DFT results

Cs₄BeSb₂ (R-3m, #166), (0001) slab by r2SCAN+rVV10 => ionisation energy 2.21 eV